Calculated properties

HSE06 + one-dimensional multiphonon theory predicts that a vacancy of Ga next to a vacancy of O in InGaZnO4 (P2/m) (with its cations ordered, on the O site with 2 Ga + 2 Zn neighbours at a mean 2.03 Å, net spin 1 μB at charge +2 and 2 μB at charge +1, in a metastable form at charge +1) (remark: one charge is never the lowest (negative U); one charge would lose its carrier to a band; from an extrapolated curve; other routes probably dominate; such values missed their lab check badly, and real capture can be far faster) has an electron trapping cross-section at 300 K, direct multiphonon mechanism, trap charge +2 before capture of 1.1e-16 cm², an electron trapping cross-section at 150 K, direct multiphonon mechanism, trap charge +2 before capture of 3.6e-20 cm², an electron trapping cross-section at 450 K, direct multiphonon mechanism, trap charge +2 before capture of 1.9e-15 cm², a nonradiative electron capture coefficient at 300 K, direct multiphonon emission, for a center initially in charge state +2 of 2.5e-09 cm³/s and an activation energy of the electron capture cross-section near 300 K, charge state +2 of 0.22 eV. r2SCAN+rVV10 gives the band of the rock of CH3 bonded to C (2 modes per cell) at the reacting site after the step O-H* + Ru(EtCp)(dmpd) → O-Ru(EtCp)* + Hdmpd (dmpd = 2,4-dimethylpentadienyl) on α-cristobalite SiO2(101) surface with 4.9 single silanol groups per nm² (cell area 1.6 nm²) (remark: not checked against measurements; the product may have lower forms) an IR band intensity per simulation cell (electric field along the surface normal) of 0.1 km/mol. transition-state theory on r2SCAN+rVV10 predicts that MoCl5 adsorbed on a full inhibitor layer of pivalic acid (bound by tBuCOOH → C5H9O* + O* + ½ H2; 2.6 per nm²) on clean (110) surface of molybdenum (1.54 nm² supercell) (remark: not checked against measurements; it binds more strongly between the inhibitors; the adsorbed precursor is ionized, so this holds only at about one per cell; with estimated vibrations) has an Arrhenius activation energy Ea,des for desorption of the intact molecule, T = 400 °C of 0.99 eV, a log10 of the pre-exponential factor for molecular desorption in s⁻¹ at 400 °C of 16.8, a log10 of the molecular desorption rate constant in s⁻¹ at 250 °C of 7.2, a log10 of the molecular desorption rate constant in s⁻¹ at 400 °C of 9.4 and a log10 of the molecular desorption rate constant in s⁻¹ at 550 °C of 10.7. DD-RSH-CAM predicts that platinum in an interstitial position (Pt_i) in rutile SnO2 (P42/mnm, no. 136) (remark: a further charge may be stable; a lower state may be missing; this method missed its lab check) has a most positive thermodynamically stable charge state of 4 e and a lowest stable charge state of 0.00 e. transition-state theory on rev-vdW-DF2//r2SCAN+rVV10 gives the reaction Hf(NEtMe)4 → C12H31HfN4* + H* (by C-H scission; Hf(NEtMe)4 = tetrakis(ethylmethylamido)hafnium) at a full inhibitor layer of butanal (bound by butanal → C4H7O* + ½ H2; 4.0 per nm²), less one molecule per cell, on clean (110) surface of tungsten (1.48 nm² surface unit cell, gas-phase pressure of 10 Pa) (remark: not checked against measurements; a product has no bond to the surface, and might desorb; assumes that the H is carried off; with estimated vibrations) a log10(r_net / s⁻¹) per site at 150 °C, competing reactions neglected of -4.6, a log10(r_net / s⁻¹) per site at 250 °C, competing reactions neglected of -5.2 and a log10(r_net / s⁻¹) per site at 350 °C, competing reactions neglected of -5.5. harmonic transition-state theory on RPBE//rev-vdW-DF2 predicts that the elementary step CH2COH* + * → CHCOH* + H* on Rh(111) has a log10 kf(200 °C) in s⁻¹ of 10.5, a log10 kf(300 °C) in s⁻¹ of 11.0, a log10 kf(400 °C) in s⁻¹ of 11.3 and a base-10 logarithm of the per-site reverse rate constant in s⁻¹ at 300 °C and unit coverages of 7.2. r2SCAN+rVV10 predicts that the band of the skeletal bend at C bonded to As and three C (mixed with the C-C stretch of CH3 bonded to C; rock of CH3 bonded to C; the highest in wavenumber of 3 such; 2 modes per cell) at the reacting site after the step AsH2C(CH3)3(g) → AsHC(CH3)3* + H* (at two bonded surface atoms (bare Al and bare As)) on clean AlAs(110) (1.4 nm² cell) (remark: not checked against measurements; the product may have lower forms) has an IR band intensity per simulation cell (electric field along the surface normal) of 0.8 km/mol. r2SCAN+rVV10 gives wurtzite Al0.67Sc0.33N with La on 16.7% of the cation sites ((0001) film at +1% biaxial strain, one quasi-random Al24Sc16La8N48 cell, uniform polarization reversal through the layered hexagonal structure) a mean anion displacement relative to the cations of 0.966 angstrom and a path-averaged Z* per anion of -3.04 e. DD-RSH-CAM predicts that a boron atom occupying an oxygen lattice site (BO) in rhombohedral YOF (R-3m, no. 166) (remark: this charge state isn't settled) has a nearest-neighbour B–O distance, charge state +5 of 1.35 angstrom, a boron displacement from the lattice site in the +5 charge state of 1.05 angstrom, a nearest-neighbour B–O distance, charge state +3 of 1.37 angstrom, a boron displacement from the lattice site in the +3 charge state of 1.14 angstrom, a nearest-neighbour B–O distance, charge state +1 of 1.44 angstrom and a boron displacement from the lattice site in the +1 charge state of 0.65 angstrom. HSE06 ΔSCF on r2SCAN geometries gives an O atom (neighbours Zn at 1.99 Å (which has 4 O), Zn at 2.04 Å (5 O), Zn at 2.05 Å (5 O), In at 2.14 Å (5 O); 3.56 Å from the defect) at an O vacancy (charge 0; the missing O was bonded to 2 In and 2 Zn; nearest metals In at 1.7 Å, Zn at 2.3 Å, In at 2.5 Å, Zn at 2.6 Å and Zn at 3.1 Å) in amorphous In-Zn oxide (In:Zn = 1:3) (remark: not checked against measurements; a learned potential made the glass; it may ionize in a larger cell; includes a lasting rearrangement of the glass) a ΔEB(O 1s) with respect to the pristine-film O average of -0.24 eV. r2SCAN+rVV10 gives Al-doped, O-deficient tetragonal HfO2 (P42/nmc) with Al on 6.25% of cation sites and compensating vacancies on 1.56% of O sites (εxx = εyy = -1% referred to the polar phase's (001) plane, this phase's own lowest-energy orientation, one SQS realization, Hf30Al2O63) (remark: not checked against measurements; the tetragonal cell is distorted, and is tetragonal only on average) a one third of the trace of the optical dielectric tensor of 4.63. r²SCAN predicts that the metal-to-metal interface of fcc Cu(111) with an interfacial H dose of 7.5 × 10¹⁴ at/cm² (bottom-up layer sequence, 0° between close-packed rows, leads aligned with one another) (remark: an idealized interface) has a Bader net charge per nm² of interface, H of -2.1 e/nm².